Computed values

Zn6SSe3Te2 in P3m1 by PBE => calculated bandgap 0.33 eV
aluminium niobate in Cmmm, no. 65, ε_biax = +2% in the (001) plane by rSCAN => calculated bandgap 1.77 eV